ZrB2 (P6/mmm), Cd migration by the vacancy mechanism, on Zr's site, paired with a vacancy of Zr by PBEsol on r2SCAN geometries (remark: not checked against measurements; may not be converged with the cell's size) -> vacancy–solute binding energy, positive for attraction -0.03 eV
Ru2Al3 (I4/mmm, No. 139), vacancy-mediated migration of Be, replacing ruthenium, with a ruthenium-site vacancy as its partner by optB86b-vdW on r2SCAN geometries (remark: not checked against measurements) -> vacancy–solute binding energy, positive for attraction 0.41 eV